Computed values

According to PET-OMAD-S (machine-learned potential), the (11-20) surface of LaY4N5 (R-3m) (7.0 Å film) has a surface energy of 1.8 J/m2.
According to DFT-LDA, a 2D form of InTaPI (P3m1, #156) (1-layer slab) (remark: doubtful) has a work function of 3.4 eV.